{"compound": "MgCd2WO6", "space_group": "R3", "method": "r2SCANh", "calculated band gap [eV]": 4.1}